First-principles data

Calculations on a 2D sheet of trigonal WSTe [#164] (3-layer slab) with HSE06@PBE yield a computed min. direct gap of 2.066 eV.

With DFT (PBE), we obtain for substitutional As on the Si site (site 1 of 3) in orthorhombic Sn4GeSi3 [#25] (with 8.33% arsenic) a length of lattice vector a of 4.335 Å, a lattice constant b of 4.319 Å, a length of lattice vector c of 12.18 Å, an average distance from the dopant site to its 4 nearest neighbors of 2.660 Å and a relative change in volume per atom of 0.813 %.

With rSCAN, we obtain for cubic PtCuNi [#216] a maximum site-projected spin moment of 0.779 Bohr magnetons.

Calculations on a neutral N interstitial in alpha-Si3N4 [P31c] (28-atom cell) with DFT (r2SCAN) yield a total magnetization of the cell of 1 Bohr magnetons and a maximum site-projected spin moment of 0.281 Bohr magnetons.

Calculations on a neutral P-site vacancy (next to 4 In) in trigonal In2AlP3 [#156] (relative to the pure elements, supercell of 24 atoms) with SevenNet-l3i5 (machine-learned potential) yield a ΔE_f of 2.02 eV.

With HSE06@PBE, we obtain for substitutional P on the O site in a sheet of tin(IV) oxide (with 7.14% phosphorus) a computed largest gap near E_F of 1.649 eV, a computed energy of the lowest unoccupied state relative to the highest occupied state of 1.280 eV, a total magnetization of the cell of 1 Bohr magnetons and a maximum site-projected spin moment of 0.253 Bohr magnetons.

Calculations on the (10-10) surface of WN [P63mc] (10.0 Å film) with PW91 yield a mean density of states in a window of roughly ±0.4 eV centred on E_F of 0.603 states/eV per atom.

Calculations on substitutional As on the Se site in cubic Hg4Te3Se [#215] (site fraction 1/4) with DFT (r2SCAN) yield a ΔE_sub of 0.92 eV.

Calculations on a neutral K-on-Cs antisite in CsK3Cl4 [Pm-3m] (32-atom cell, from the pure elements) with DFT (PBEsol) (remark: doubtful: it includes the strain energy of another functional's geometry) yield a ΔE_f of -0.06 eV.

With DFT (PBEsol), we obtain for the (100) facet of monoclinic hafnium titanate [#5] (film 4.9 angstroms in thickness) an ionization potential of 8.02 eV.

Calculations on a neutral Si vacancy (site 4 of 4) in Ge2Si [P3m1] (48-atom cell, Ge-rich) with DFT (LDA) (remark: doubtful: it includes the strain energy of another functional's geometry) yield a ΔE_f of 2.21 eV.

Calculations on a neutral Se vacancy (site 2 of 3) in In3GaSe3S [P3m1] (32-atom cell) with PBE+D3(BJ) yield a mean outward relaxation of the nearest neighbours around the defect of -0.112 Å and a maximum host-atom displacement of 0.112 Å.

Calculations on a neutral O-site vacancy (site 2 of 3) in Ruddlesden–Popper Ba3Zr2O7 (relative to the pure elements, supercell of 24 atoms) with DFT (r2SCAN) yield a ΔE_f of 6.84 eV.

Calculations on a 2D sheet of α-titanium nitride bromide (2-layer slab) with vdW-DF-C09 yield an ionization potential of 6.09 eV.

Calculations on the (11-20) surface of Zn2STe [R3m] (8.1 Å film) with revTPSS (remark: doubtful: it includes the strain energy of another functional's geometry) yield a surface energy γ of 0.18 J/m^2.

In experiments on AlN (P63mc), the ionisation energy is 9.5 eV (air-exposed epitaxial film, unchanged after sputter and anneal, synchrotron ARUPS). Calculations on the (10-10) surface of wurtzite AlN [P63mc] (13.5 Å film) with PBEsol+D3(BJ) yield an ionization potential of 5.72 eV.